[PBEsol] AuCs₂I [R3m]: lowest zone-centre optic mode frequency (negative when imaginary) = 38.51 1/cm